Relaxed structures from a DFT study of one Re atom on free-standing monolayer 1H-MoS2 with Nb in place of one Mo

They can include metastable forms and reference structures, such as a clean host or a free molecule. Learned potentials proposed many of the starting structures, and made any amorphous part.

A slab (Mo26NbReS54, net moment 2 μB), relaxed in r2SCAN+rVV10:
82
Lattice="14.2758 8.2421 0 -14.2758 8.2421 0 0 0 17" pbc="T T F"
S -3.175 1.837 6.321
S 3.181 1.84 6.298
S -0.004 1.869 6.316
S -7.931 4.578 6.305
S -4.755 4.577 6.31
S -1.589 4.586 6.318
S 1.585 4.595 6.305
S 4.756 4.582 6.296
S 7.929 4.578 6.295
S -9.501 7.319 6.3
S -6.335 7.32 6.296
S -3.167 7.327 6.306
S -0.001 7.327 6.311
S 3.166 7.336 6.3
S 6.334 7.329 6.295
S 9.5 7.328 6.303
S 12.644 7.299 6.314
S -7.929 10.074 6.295
S -4.759 10.068 6.298
S -1.581 10.074 6.314
S 1.582 10.079 6.316
S 4.757 10.077 6.305
S 7.93 10.079 6.306
S -3.176 12.809 6.31
S 0.001 12.821 6.333
S 3.173 12.814 6.319
S 1.62 15.544 6.315
Mo -4.764 2.75 7.873
Mo -1.607 2.766 7.887
Mo 1.619 2.764 7.866
Mo 4.765 2.752 7.857
Mo -9.511 5.492 7.866
Mo -6.343 5.495 7.861
Mo -3.175 5.504 7.869
Mo 0 5.5 7.871
Mo 3.175 5.508 7.856
Mo 6.341 5.496 7.851
Mo 9.506 5.49 7.859
Mo -7.915 8.24 7.852
Mo -4.757 8.24 7.857
Mo -1.587 8.243 7.868
Mo 1.585 8.244 7.866
Mo 4.755 8.244 7.857
Mo 7.912 8.241 7.857
Mo -11.068 8.264 7.86
Mo 11.063 8.251 7.873
Mo -6.346 10.988 7.852
Mo -3.182 10.977 7.864
Mo -0.001 10.986 7.882
Mo 3.178 10.983 7.871
Mo 6.344 10.99 7.862
Mo -1.605 13.705 7.887
Mo 1.598 13.712 7.894
Nb -0.009 16.476 7.851
S 3.19 1.841 9.419
S -7.925 4.578 9.42
S -4.764 4.585 9.423
S -1.596 4.603 9.433
S 1.603 4.599 9.42
S 4.762 4.585 9.41
S 7.921 4.575 9.411
S -9.485 7.332 9.414
S -6.339 7.326 9.415
S -3.176 7.333 9.423
S 0.001 7.33 9.425
S 3.175 7.331 9.418
S 6.333 7.322 9.413
S 9.474 7.321 9.418
S -7.924 10.074 9.409
S -4.77 10.067 9.415
S -1.595 10.067 9.427
S 1.59 10.067 9.429
S 4.765 10.067 9.421
S 7.921 10.071 9.42
S 11.089 10.078 9.432
S -3.205 12.791 9.426
S -0.003 12.813 9.439
S 3.196 12.8 9.435
S 0.025 1.903 9.5
S -12.588 7.313 9.5
S 12.559 7.268 9.514
Re 0.003 16.473 10.705

A slab (Mo26NbReS54, net moment 2 μB), relaxed in r2SCAN+rVV10:
82
Lattice="14.2758 8.2421 0 -14.2758 8.2421 0 0 0 17" pbc="T T F"
S 0.002 1.859 6.307
S -7.934 4.579 6.307
S -4.764 4.582 6.298
S -1.591 4.583 6.3
S 1.59 4.582 6.302
S 4.76 4.571 6.31
S -9.513 7.326 6.323
S -6.347 7.329 6.306
S -3.177 7.33 6.3
S -0.004 7.325 6.297
S 3.174 7.323 6.296
S 6.339 7.32 6.308
S 9.497 7.32 6.318
S 12.654 7.311 6.344
S -11.102 10.063 6.327
S -7.928 10.074 6.319
S -4.764 10.077 6.316
S -1.595 10.066 6.304
S 1.589 10.072 6.305
S 4.755 10.074 6.305
S 7.922 10.068 6.306
S 11.097 10.075 6.315
S -6.344 12.818 6.324
S 3.172 12.822 6.33
S 1.615 15.542 6.33
S -3.169 12.824 6.358
S -0.001 12.827 6.365
Nb 0.01 0.015 7.91
Mo -4.771 2.756 7.858
Mo -1.598 2.768 7.869
Mo 1.596 2.768 7.873
Mo -9.505 5.491 7.877
Mo -6.344 5.496 7.86
Mo -3.176 5.5 7.855
Mo -0.002 5.499 7.856
Mo 3.173 5.5 7.859
Mo 6.336 5.492 7.87
Mo 9.501 5.506 7.893
Mo -11.084 8.239 7.895
Mo -7.923 8.239 7.873
Mo -4.761 8.238 7.864
Mo -1.589 8.236 7.862
Mo 1.588 8.233 7.853
Mo 4.753 8.24 7.859
Mo 7.913 8.24 7.873
Mo 11.05 8.25 7.882
Mo -9.516 10.988 7.874
Mo -6.346 10.988 7.879
Mo -3.166 10.965 7.88
Mo -0.014 10.953 7.867
Mo 3.177 10.983 7.87
Mo 6.342 10.988 7.862
Mo -1.59 13.734 7.891
Mo 1.609 13.721 7.917
S 3.175 1.842 9.433
S -3.196 1.865 9.419
S -7.917 4.573 9.423
S -4.76 4.585 9.414
S -1.593 4.598 9.417
S 1.589 4.6 9.42
S 4.75 4.581 9.424
S 7.909 4.577 9.437
S -9.493 7.321 9.439
S -6.339 7.319 9.424
S -3.175 7.32 9.417
S 0.002 7.321 9.413
S 3.17 7.325 9.415
S 6.326 7.325 9.424
S 9.481 7.333 9.444
S -1.589 10.049 9.432
S 1.594 10.044 9.416
S -7.931 10.071 9.432
S -4.765 10.055 9.43
S 4.761 10.066 9.421
S 7.922 10.08 9.42
S 3.213 12.799 9.443
S 0.004 1.909 9.457
S -12.647 7.311 9.477
S 0.065 12.723 9.516
S -3.204 12.786 9.513
S 12.616 7.453 9.558
Re -1.533 13.765 10.704

A slab (Mo26NbReS54), relaxed in r2SCAN+rVV10:
82
Lattice="14.2758 8.2421 0 -14.2758 8.2421 0 0 0 17" pbc="T T F"
S -0.003 1.956 5.893
S -3.247 12.785 5.933
S -1.596 15.51 5.938
S -1.594 4.603 6.009
S 1.612 4.625 5.998
S 4.775 4.582 6.028
S 7.922 4.577 6.024
S -6.346 7.298 6.045
S -3.171 7.318 6.024
S 0.019 7.338 6.021
S 3.199 7.346 6.041
S -4.778 10.042 6.007
S -11.078 10.061 6.009
S -7.925 10.053 6.029
S -1.564 10.06 6.008
S 0.053 12.776 5.996
S 1.672 15.51 5.969
S -4.753 4.548 6.052
S -9.51 7.322 6.055
S 6.376 7.333 6.056
S 9.568 7.342 6.056
S 11.112 10.012 6.05
S 1.592 10.071 6.051
S 4.78 10.071 6.066
S 7.95 10.059 6.068
S 3.199 12.801 6.058
S 6.355 12.806 6.067
Nb 0.045 0.061 7.422
Mo -1.584 2.761 7.548
Mo 1.612 2.782 7.525
Mo -3.179 10.965 7.535
Mo -1.597 13.638 7.466
Mo -6.331 5.477 7.613
Mo -3.164 5.494 7.586
Mo 0.01 5.505 7.565
Mo 3.188 5.507 7.58
Mo 6.356 5.49 7.594
Mo -11.114 8.25 7.585
Mo -7.923 8.232 7.604
Mo -4.757 8.23 7.584
Mo -1.579 8.237 7.575
Mo 1.597 8.241 7.598
Mo 4.782 8.239 7.614
Mo 7.969 8.231 7.619
Mo 11.208 8.176 7.607
Mo -9.507 10.984 7.578
Mo -6.342 10.979 7.575
Mo -0.014 10.989 7.588
Mo 3.183 10.981 7.618
Mo 6.364 10.978 7.627
Mo 9.545 10.957 7.613
Mo -4.752 13.728 7.566
Mo 1.6 13.711 7.599
Mo 4.766 13.73 7.62
S 0.023 1.875 9.071
S 3.16 1.853 9.117
S -1.572 4.576 9.123
S 1.595 4.582 9.115
S 4.764 4.573 9.139
S -3.163 7.324 9.138
S 0.002 7.318 9.138
S 11.178 10.022 9.139
S -7.923 10.076 9.144
S -4.749 10.071 9.123
S -1.608 10.065 9.122
S -6.329 12.811 9.134
S -3.167 12.795 9.076
S -7.915 4.575 9.177
S -4.727 4.56 9.16
S -9.527 7.339 9.157
S -6.33 7.319 9.158
S 3.184 7.32 9.155
S 6.373 7.31 9.166
S 9.597 7.295 9.151
S 1.573 10.069 9.155
S 4.771 10.062 9.178
S 7.964 10.056 9.18
S 3.185 12.807 9.169
S 0.01 12.872 9.226
S 1.529 15.512 9.236
Re -0.835 15.105 9.409
S 12.4 7.53 11.107

A slab (Mo26NbReS54, net moment 4 μB), relaxed in r2SCAN+rVV10:
82
Lattice="14.2758 8.2421 0 -14.2758 8.2421 0 0 0 17" pbc="T T F"
S 3.174 1.831 6.071
S -0.002 1.852 6.068
S -7.935 4.581 6.061
S -4.76 4.579 6.056
S -1.59 4.579 6.063
S 1.586 4.579 6.063
S 4.757 4.579 6.056
S 7.932 4.581 6.061
S -9.505 7.327 6.065
S -6.338 7.326 6.054
S -3.171 7.327 6.055
S -0.002 7.324 6.06
S 3.167 7.327 6.055
S 6.335 7.326 6.053
S 9.502 7.327 6.065
S -7.927 10.075 6.058
S -4.755 10.076 6.061
S -1.585 10.073 6.069
S 1.582 10.073 6.069
S 4.751 10.076 6.061
S 7.924 10.075 6.058
S 11.098 10.074 6.071
S -3.169 12.82 6.084
S -0.001 12.824 6.114
S 3.166 12.82 6.085
S -1.618 15.547 6.092
S 1.615 15.546 6.092
Mo -4.768 2.752 7.617
Mo -1.6 2.762 7.631
Mo 1.596 2.762 7.631
Mo 4.765 2.752 7.617
Mo -9.51 5.495 7.629
Mo -6.343 5.496 7.613
Mo -3.175 5.5 7.614
Mo -0.002 5.496 7.618
Mo 3.172 5.499 7.614
Mo 6.34 5.496 7.613
Mo 9.507 5.495 7.628
Mo -7.915 8.242 7.616
Mo -4.756 8.241 7.613
Mo -1.589 8.236 7.619
Mo 1.586 8.236 7.618
Mo 4.752 8.241 7.613
Mo 7.912 8.241 7.616
Mo -11.064 8.252 7.631
Mo 11.061 8.252 7.63
Mo -6.344 10.99 7.616
Mo -3.177 10.982 7.63
Mo -0.002 10.965 7.633
Mo 3.174 10.982 7.63
Mo 6.341 10.99 7.616
Nb -0.001 0.008 7.666
Mo -1.607 13.717 7.665
Mo 1.604 13.717 7.666
S -3.193 1.849 9.181
S 3.189 1.849 9.181
S -0.002 1.893 9.22
S -7.921 4.577 9.175
S -4.762 4.584 9.171
S -1.595 4.594 9.178
S 1.591 4.594 9.178
S 4.759 4.584 9.171
S 7.918 4.577 9.175
S -12.615 7.32 9.249
S -9.48 7.329 9.183
S -6.334 7.324 9.172
S -3.176 7.324 9.173
S -0.002 7.322 9.175
S 3.173 7.324 9.173
S 6.331 7.324 9.171
S 9.477 7.329 9.183
S 12.612 7.32 9.248
S -7.924 10.075 9.172
S -4.766 10.065 9.176
S -1.596 10.051 9.184
S 1.593 10.051 9.184
S 4.763 10.065 9.176
S 7.921 10.075 9.172
S -3.205 12.8 9.2
S -0.002 12.786 9.223
S 3.202 12.799 9.2
Re -0.002 14.699 10.946

A slab (Mo26NbReS54, net moment 2 μB), relaxed in r2SCAN+rVV10:
82
Lattice="14.2758 8.2421 0 -14.2758 8.2421 0 0 0 17" pbc="T T F"
S -12.478 7.203 6.647
S 0.035 2.136 6.839
S -1.832 15.385 6.838
S 3.197 1.881 6.864
S 4.789 4.598 6.864
S 1.63 4.694 6.877
S -9.499 7.316 6.903
S -6.352 7.254 6.93
S -3.187 7.289 6.92
S 0.014 7.361 6.88
S 3.216 7.4 6.868
S 6.369 7.357 6.919
S -7.93 10.028 6.878
S -4.801 9.998 6.868
S -1.587 10.037 6.864
S 1.625 10.095 6.879
S 4.817 10.116 6.93
S -3.25 12.725 6.876
S -6.368 12.791 6.879
S -0.031 12.774 6.864
S 3.19 12.81 6.903
S -4.73 4.49 7.015
S -7.906 4.564 6.963
S -1.589 4.614 6.967
S 9.484 7.31 6.967
S 8.021 10.093 7.014
S -3.045 1.758 7.168
Nb 0 -0.001 7.843
Mo 6.347 5.49 8.443
Mo 3.225 5.576 8.415
Mo -1.581 8.242 8.444
Mo -11.125 8.291 8.396
Mo 1.61 8.278 8.433
Mo -6.365 10.95 8.433
Mo -3.217 10.902 8.415
Mo -9.494 10.995 8.423
Mo 0.006 10.966 8.424
Mo 1.533 13.731 8.396
Mo 1.692 2.892 8.452
Mo -9.529 5.501 8.479
Mo -6.334 5.464 8.532
Mo -3.167 5.508 8.524
Mo 0.028 5.578 8.469
Mo -7.936 8.219 8.466
Mo -4.781 8.207 8.464
Mo 7.921 8.23 8.523
Mo 4.777 8.279 8.464
Mo 3.189 11.004 8.467
Mo 6.376 10.995 8.532
Mo -1.659 13.573 8.452
Mo -4.817 13.67 8.468
Mo -4.681 2.702 8.612
Mo -1.449 2.917 8.656
Mo 11.024 8.037 8.656
S -12.993 7.501 9.821
Re -0.832 0.48 9.99
S 3.204 1.859 9.978
S 4.769 4.588 9.983
S 1.695 4.737 9.992
S -6.36 7.319 10.048
S 6.312 7.306 10.033
S -9.585 7.356 9.997
S -3.172 7.364 10.033
S 0.03 7.397 10.01
S 3.193 7.376 9.999
S -4.792 10.031 9.999
S -7.941 10.061 10.001
S -1.59 10.06 9.983
S 1.592 10.088 10.002
S 4.757 10.09 10.048
S -3.256 12.647 9.992
S -6.391 12.759 10.01
S -0.008 12.78 9.978
S 3.112 12.864 9.997
S -7.956 4.593 10.074
S -4.732 4.572 10.112
S -1.554 4.763 10.111
S 9.373 7.205 10.11
S 7.95 10.053 10.112
S -2.975 1.716 10.241
S 0.217 2.447 10.353
S -2.012 15.072 10.353

A slab (Mo26NbReS54, net moment 2 μB), relaxed in r2SCAN+rVV10:
82
Lattice="14.2758 8.2421 0 -14.2758 8.2421 0 0 0 17" pbc="T T F"
S -0.038 1.873 5.939
S -1.573 4.665 5.932
S -12.574 7.272 5.891
S 3.121 1.86 6.049
S -4.774 4.572 6.005
S -9.485 7.326 6.006
S -6.345 7.335 6.021
S 0.009 7.339 6.021
S 12.604 7.287 5.968
S -3.182 7.364 6.004
S 4.77 10.045 6.037
S -7.954 10.09 6.049
S -4.774 10.094 6.042
S -1.6 10.084 6.026
S 1.588 10.062 6.025
S 7.934 10.075 6.048
S 11.047 10.056 5.994
S -0.017 12.81 6.007
S 3.207 12.781 5.994
S 6.353 12.804 6.018
S 1.582 4.532 6.054
S 4.744 4.575 6.065
S 7.921 4.583 6.064
S 3.17 7.3 6.053
S 6.34 7.314 6.063
S 9.495 7.319 6.056
S -3.172 12.822 6.052
Nb 0.037 16.418 7.422
Mo -1.659 2.811 7.466
Mo -3.183 5.518 7.533
Mo -11.085 8.238 7.546
Mo 1.61 13.701 7.522
Mo 1.484 2.695 7.606
Mo 4.724 2.744 7.61
Mo -4.744 2.765 7.586
Mo -6.345 5.496 7.572
Mo -0.004 5.498 7.565
Mo 3.151 5.472 7.617
Mo 6.333 5.489 7.624
Mo 9.516 5.497 7.617
Mo -7.928 8.241 7.583
Mo 1.584 8.239 7.591
Mo 4.752 8.228 7.611
Mo 7.927 8.243 7.615
Mo 11.082 8.249 7.597
Mo -4.763 8.252 7.581
Mo -1.589 8.25 7.573
Mo -6.359 10.991 7.61
Mo -3.178 10.992 7.601
Mo -0.002 10.988 7.576
Mo 3.183 10.975 7.577
Mo 6.346 10.985 7.595
Mo -1.566 13.747 7.583
Mo 4.77 13.728 7.561
S 3.099 1.798 9.137
S -7.931 4.586 9.135
S -4.748 4.607 9.12
S -1.605 4.593 9.075
S -9.519 7.32 9.12
S -6.344 7.325 9.135
S -3.173 7.325 9.121
S -0.009 7.323 9.132
S -1.581 10.071 9.141
S 1.586 10.077 9.136
S 0.032 12.825 9.115
S 3.178 12.816 9.112
S 1.621 15.531 9.07
S -3.126 1.804 9.224
S 1.526 4.531 9.151
S 4.735 4.564 9.178
S 3.152 7.315 9.163
S 6.336 7.326 9.175
S 9.507 7.328 9.167
S 12.677 7.411 9.236
S -7.955 10.061 9.157
S -4.765 10.07 9.155
S 4.755 10.072 9.152
S 7.941 10.093 9.152
S -6.348 12.815 9.174
S -3.149 12.829 9.155
Re -0.77 1.415 9.41
S 0.33 1.979 11.109

A slab (Mo26NbReS54, net moment 2 μB), relaxed in r2SCAN+rVV10:
82
Lattice="14.2758 8.2421 0 -14.2758 8.2421 0 0 0 17" pbc="T T F"
S -1.605 4.668 5.916
S 9.43 7.297 5.916
S -3.136 1.81 5.998
S 3.16 1.837 6.037
S 0.035 1.86 5.967
S -4.747 4.513 6.048
S -7.912 4.568 6.049
S 1.608 4.577 5.991
S 4.752 4.565 6.006
S -12.659 7.308 6.018
S -9.51 7.313 6.042
S -6.343 7.291 6.034
S -3.185 7.34 6.001
S 3.18 7.341 6.006
S 6.327 7.33 6.001
S 0.012 7.368 5.983
S -7.946 10.047 6.022
S -4.768 10.059 6.006
S -1.578 10.085 6.006
S 1.601 10.099 6.022
S 4.789 10.089 6.034
S 7.993 10.096 6.048
S -6.375 12.789 5.983
S -3.161 12.802 5.991
S -0.011 12.828 6.036
S 3.187 12.821 6.042
S -1.593 15.523 5.967
Mo -1.522 2.841 7.467
Mo -3.169 5.504 7.55
Mo 0.012 5.525 7.515
Mo 11.054 8.138 7.466
Mo 7.924 8.234 7.55
Mo -4.779 13.71 7.515
Nb -0.008 0.004 7.585
Mo -4.648 2.683 7.615
Mo 4.753 2.745 7.58
Mo 1.567 2.777 7.575
Mo -9.504 5.486 7.604
Mo -6.321 5.464 7.601
Mo 3.175 5.505 7.559
Mo 6.336 5.488 7.552
Mo -11.095 8.244 7.595
Mo -7.923 8.224 7.591
Mo -4.76 8.237 7.571
Mo 4.762 8.245 7.571
Mo -1.585 8.252 7.551
Mo 1.592 8.258 7.56
Mo -6.356 10.975 7.561
Mo -3.18 10.981 7.559
Mo -0.001 10.994 7.58
Mo 3.192 10.991 7.591
Mo 6.383 10.983 7.601
Mo -1.622 13.737 7.574
Mo 1.588 13.728 7.595
S 3.154 1.847 9.133
S -4.697 4.536 9.14
S -1.566 4.624 9.066
S 1.577 4.617 9.107
S 4.758 4.587 9.121
S -6.325 7.311 9.144
S -3.165 7.33 9.113
S 0.003 7.333 9.1
S 3.171 7.333 9.12
S 6.345 7.317 9.113
S 9.487 7.286 9.066
S 7.999 10.041 9.141
S -7.93 10.069 9.133
S -4.766 10.07 9.12
S -1.594 10.07 9.121
S 1.59 10.074 9.133
S 4.782 10.064 9.144
S -6.35 12.814 9.1
S -3.211 12.809 9.107
S -0.023 12.828 9.133
S -0.093 1.845 9.25
S -7.908 4.565 9.162
S -12.663 7.311 9.163
S -9.507 7.325 9.154
S 12.631 7.398 9.249
S 3.178 12.812 9.154
Re -2.452 1.414 9.372
S -3.502 2.024 11.084

A slab (Mo26NbReS54, net moment 2 μB), relaxed in r2SCAN+rVV10:
82
Lattice="14.2758 8.2421 0 -14.2758 8.2421 0 0 0 17" pbc="T T F"
S -1.585 4.789 6.598
S 0.189 1.787 6.749
S -7.945 4.594 6.753
S -4.788 4.561 6.775
S 1.624 4.57 6.778
S 4.775 4.595 6.755
S -12.653 7.309 6.838
S -9.479 7.324 6.763
S -6.302 7.338 6.772
S -3.169 7.34 6.805
S -0.003 7.343 6.805
S 3.132 7.347 6.769
S 6.31 7.321 6.766
S 10.924 9.98 6.788
S -11.035 10.068 6.791
S -7.865 10.073 6.758
S -4.699 10.097 6.821
S 1.524 10.103 6.819
S 4.694 10.075 6.753
S 7.861 10.061 6.782
S -6.312 12.824 6.806
S 3.141 12.825 6.8
S 9.489 7.316 6.86
S -1.589 10.1 6.857
S -3.113 12.883 6.908
S -0.065 12.887 6.904
S 12.655 7.447 7.042
Mo -1.58 2.787 7.866
Mo -9.509 5.498 8.326
Mo -6.35 5.503 8.322
Mo -3.192 5.455 8.314
Mo 0.026 5.458 8.315
Mo 3.183 5.515 8.322
Mo 6.336 5.497 8.329
Mo -7.889 8.238 8.32
Mo 4.719 8.245 8.318
Mo -9.441 10.998 8.307
Mo -6.315 10.983 8.35
Mo 3.145 10.987 8.345
Mo 6.271 10.996 8.303
Mo 1.71 2.768 8.389
Mo 9.495 5.49 8.411
Mo -11.013 8.23 8.358
Mo -4.739 8.245 8.361
Mo -1.586 8.232 8.379
Mo 7.846 8.221 8.361
Mo 1.567 8.252 8.359
Mo -3.159 11.009 8.424
Mo -0.02 11.014 8.422
Mo 9.396 10.995 8.376
Mo 1.6 13.722 8.403
Nb -14.094 8.306 8.547
Mo -1.587 13.816 8.507
Mo 10.875 8.269 8.565
S -1.582 4.285 9.754
Re -1.573 1.803 9.933
S -4.791 4.59 9.892
S 1.631 4.61 9.898
S 4.768 4.583 9.876
S 7.889 4.554 9.918
S -9.439 7.313 9.896
S -6.333 7.321 9.894
S -3.168 7.268 9.901
S -0.002 7.273 9.901
S 3.162 7.332 9.893
S 6.264 7.315 9.897
S -10.928 10.084 9.886
S -7.891 10.063 9.883
S -4.757 10.064 9.937
S 1.583 10.071 9.933
S 4.719 10.068 9.882
S 7.757 10.085 9.885
S 3.21 12.799 9.912
S 6.335 12.822 9.872
S 9.317 7.245 10.005
S -12.503 7.254 10
S -1.587 10.052 9.967
S -3.189 12.842 10.003
S 0.015 12.847 10.001
S 12.611 7.57 10.169
S 10.474 9.915 10.297
S 0.651 1.739 10.402

A slab (Mo26NbReS54, net moment 2 μB), relaxed in r2SCAN+rVV10:
82
Lattice="14.2758 8.2421 0 -14.2758 8.2421 0 0 0 17" pbc="T T F"
S 1.837 15.414 6.831
S 0.166 1.717 6.91
S 4.674 4.547 6.946
S 7.841 4.536 6.938
S -4.77 4.577 6.944
S -1.61 4.754 6.931
S -9.381 7.241 6.928
S 9.24 7.216 6.856
S -6.294 7.313 6.94
S 3.077 7.301 6.943
S 6.199 7.274 6.932
S -3.184 7.401 6.941
S -0.049 7.583 6.857
S -10.915 9.939 6.866
S -7.883 10.036 6.937
S 4.722 10.026 6.933
S 7.852 10.025 6.937
S -4.759 10.109 6.934
S 1.566 10.144 6.939
S -1.629 10.197 6.933
S 3.234 12.757 6.933
S 6.373 12.764 6.942
S -3.211 12.892 6.945
S -0.02 12.881 6.949
S 1.431 4.521 7.016
S 12.587 7.478 7.009
S 10.962 10.005 6.965
Re -1.62 1.253 8.502
Mo 1.916 2.503 8.501
Mo -0.364 3.495 8.502
Mo -6.333 5.477 8.5
Mo 3.09 5.476 8.5
Mo 6.248 5.454 8.5
Mo 9.398 5.471 8.499
Mo -3.244 5.569 8.501
Mo -0.11 5.938 8.501
Mo -10.926 8.144 8.5
Mo 10.63 8.091 8.5
Mo -7.86 8.203 8.5
Mo 4.658 8.205 8.5
Mo 7.765 8.168 8.5
Mo -4.747 8.289 8.5
Mo 1.537 8.329 8.5
Mo -1.614 8.394 8.5
Mo -9.468 10.936 8.5
Mo 6.302 10.931 8.5
Mo -6.352 10.972 8.5
Mo 3.182 10.969 8.5
Mo 9.402 11.001 8.501
Mo -3.21 11.069 8.5
Mo -0.029 11.065 8.5
Mo 1.666 13.662 8.5
Mo 4.817 13.675 8.5
Mo -1.62 13.791 8.5
Nb 0.401 16.249 8.5
S 1.432 4.522 9.985
S 12.586 7.479 9.991
S 10.96 10.004 10.037
S 0.168 1.716 10.093
S 4.674 4.547 10.053
S 7.841 4.537 10.061
S -4.77 4.577 10.058
S -1.61 4.755 10.072
S -9.381 7.241 10.072
S 9.24 7.215 10.143
S -6.294 7.313 10.061
S 3.078 7.301 10.057
S 6.199 7.274 10.067
S -3.185 7.402 10.06
S -0.049 7.584 10.143
S -10.914 9.938 10.134
S -7.883 10.036 10.063
S 4.722 10.026 10.066
S 7.852 10.025 10.063
S -4.759 10.11 10.066
S 1.566 10.144 10.06
S -1.629 10.197 10.067
S 3.234 12.756 10.067
S 6.372 12.764 10.058
S -3.211 12.892 10.054
S -0.02 12.881 10.051
S 1.838 15.414 10.169

A slab (Mo26NbReS54, net moment 2 μB), relaxed in r2SCAN+rVV10:
82
Lattice="14.2758 8.2421 0 -14.2758 8.2421 0 0 0 17" pbc="T T F"
S -3.157 1.901 5.915
S 0.067 12.801 5.915
S -0.003 1.801 6.024
S 3.161 1.826 6.043
S -7.935 4.586 5.994
S -4.766 4.609 5.975
S -1.576 4.592 5.993
S 1.589 4.56 6.023
S 4.758 4.572 6.033
S 7.922 4.574 6.031
S -9.533 7.34 6.023
S -6.355 7.342 6.008
S -3.182 7.336 5.992
S 0.003 7.32 5.994
S 3.18 7.31 6.008
S 6.347 7.329 6.021
S 9.464 7.303 5.975
S 12.625 7.29 5.962
S -7.938 10.078 6.033
S -4.755 10.076 6.021
S -1.606 10.067 5.981
S 1.608 10.053 5.975
S 4.762 10.062 5.992
S 7.915 10.061 5.981
S -3.22 12.787 5.975
S 3.188 12.825 5.993
S 1.557 15.583 6.024
Mo -4.768 2.765 7.508
Mo -1.596 2.76 7.545
Mo -6.347 5.501 7.549
Mo -3.174 5.506 7.541
Mo -1.587 8.241 7.546
Mo 1.59 8.238 7.549
Mo 11.019 8.305 7.457
Mo 0.01 10.973 7.508
Mo 3.18 10.984 7.541
Mo 6.343 10.99 7.546
Mo -1.575 13.633 7.457
Mo 1.591 13.723 7.545
Mo 1.576 2.739 7.593
Mo 4.753 2.745 7.594
Mo -9.515 5.494 7.56
Mo 0 5.498 7.56
Mo 3.168 5.492 7.579
Mo 6.346 5.498 7.587
Mo 9.513 5.493 7.581
Mo -11.116 8.239 7.593
Mo -7.936 8.241 7.579
Mo -4.759 8.243 7.567
Mo 4.758 8.243 7.567
Nb 14.169 8.181 7.62
Mo 7.942 8.255 7.563
Mo -6.342 10.99 7.587
Mo -3.156 10.994 7.563
S 3.159 1.825 9.149
S -3.192 1.852 9.055
S -7.927 4.577 9.107
S -4.757 4.577 9.09
S -1.595 4.588 9.104
S 1.573 4.582 9.134
S 4.753 4.584 9.143
S 7.923 4.575 9.139
S -9.522 7.314 9.134
S -6.343 7.318 9.122
S -3.166 7.323 9.11
S 0 7.332 9.107
S 3.165 7.333 9.122
S 6.351 7.344 9.126
S -7.93 10.067 9.143
S -4.74 10.071 9.126
S -1.559 10.069 9.094
S 1.584 10.077 9.09
S 4.758 10.082 9.11
S 7.94 10.1 9.094
S 0.007 12.795 9.055
S 3.175 12.81 9.104
S -0.048 1.837 9.156
S 9.558 7.292 9.215
S -3.182 12.875 9.215
S 1.567 15.525 9.156
Re 11.909 6.877 9.393
S 12.978 7.493 11.085

A slab (Mo26NbReS54), relaxed in r2SCAN+rVV10:
82
Lattice="14.2758 8.2421 0 -14.2758 8.2421 0 0 0 17" pbc="T T F"
S -3.174 2.133 6.832
S 7.673 4.431 6.83
S 0.259 12.67 6.834
S 3.129 1.807 6.949
S -0.015 1.895 6.926
S 4.659 4.543 6.935
S -7.891 4.579 6.936
S 1.557 4.596 6.934
S -4.771 4.685 6.933
S -1.571 4.695 6.933
S -9.518 7.294 6.935
S 3.189 7.305 6.935
S 6.333 7.307 6.947
S 12.656 7.311 6.949
S -6.355 7.353 6.935
S -3.17 7.377 6.941
S 0.02 7.361 6.936
S -8.012 10.006 6.934
S 1.672 10.011 6.934
S -4.782 10.075 6.947
S -1.564 10.076 6.948
S 4.803 10.051 6.941
S 7.944 10.093 6.947
S 3.28 12.777 6.933
S 1.632 15.525 6.927
S 9.515 7.329 6.97
S -3.172 12.82 6.97
Nb 0.047 0.029 8.501
Mo 4.701 2.715 8.5
Mo 1.562 2.777 8.5
Mo -4.772 2.881 8.5
Mo -1.59 2.895 8.5
Mo 9.019 5.208 8.499
Mo 6.225 5.441 8.5
Mo -9.461 5.472 8.501
Mo -6.344 5.545 8.5
Mo 3.128 5.486 8.501
Mo -3.17 5.57 8.5
Mo 0.008 5.555 8.5
Re 11.1 6.409 8.5
Mo -11.09 8.207 8.501
Mo -7.962 8.209 8.5
Mo 1.63 8.218 8.501
Mo 4.768 8.219 8.501
Mo -4.775 8.263 8.5
Mo -1.566 8.266 8.501
Mo 7.894 8.261 8.5
Mo 11.099 8.816 8.499
Mo -6.451 10.914 8.5
Mo -3.174 10.949 8.501
Mo 0.108 10.912 8.501
Mo 3.239 10.955 8.501
Mo 6.375 10.996 8.5
Mo -1.092 13.446 8.502
Mo 1.711 13.661 8.501
S 9.516 7.328 10.03
S -3.168 12.819 10.031
S 3.13 1.808 10.052
S -0.015 1.895 10.075
S 4.659 4.543 10.066
S -7.891 4.579 10.065
S 1.557 4.596 10.067
S -4.771 4.685 10.067
S -1.571 4.695 10.068
S -9.518 7.294 10.066
S 3.189 7.305 10.066
S 6.333 7.307 10.054
S 12.657 7.309 10.052
S -6.355 7.353 10.066
S -3.17 7.377 10.06
S 0.02 7.361 10.065
S -8.012 10.006 10.066
S 1.672 10.011 10.068
S -4.782 10.075 10.054
S -1.564 10.076 10.054
S 4.804 10.051 10.06
S 7.944 10.092 10.053
S 3.28 12.777 10.069
S 1.632 15.525 10.075
S -3.174 2.132 10.168
S 7.674 4.431 10.17
S 0.26 12.67 10.17
